Simulation summary

At the RPBE level, a La₁₈OTe₃₅(001) slab in Pm, No. 6 (remark: on the OTe8 side of (001), N next to La, H to O) shows a barrier to splitting adsorbed NH3 in RPBE of 0.69 eV, a transition-state energy for splitting NH3 in RPBE of -0.07 eV and an energy of NH3's fragments side by side in RPBE of -0.11 eV.